First-principles data

Calculations on BeAg2PbSe4 in I-4 with MACE-MPA-0 (machine-learned potential) yield a bulk elastic modulus of 48 GPa.

With MACE-MPA-0 (machine-learned potential), we obtain for Al4SnSb2Se in I-42m (on the lattice of Ga4SnSb2Se) a bulk elastic modulus of 50 GPa.

With rVV10, we obtain for BiInS3 in R3m a bulk elastic modulus of 39 GPa.

Calculations on Ba2Cu2Cd2S5 in C2/m with r2SCAN yield a bulk elastic modulus of 49 GPa.